First-principles data

| compound | case | method | remark | avg. ESP at layer 2 atoms minus avg. ESP at layer 1 atoms (bottom-up numbering) [mV] | avg. ESP at layer 3 atoms minus avg. ESP at layer 2 atoms (bottom-up numbering) [mV] | avg. ESP at layer 4 atoms minus avg. ESP at layer 3 atoms (bottom-up numbering) [mV] | avg. ESP at layer 5 atoms minus avg. ESP at layer 4 atoms (bottom-up numbering) [mV] |
|---|---|---|---|---|---|---|---|
| 5-layer stack of BN in Ab Ca Ac Ba Ab stacking | sites labeled bottom to top, uppercase for anions and lowercase for cations | DFT (LDA) | not checked against measurements | -129.4 | -6.9 | -143.3 | -19.6 |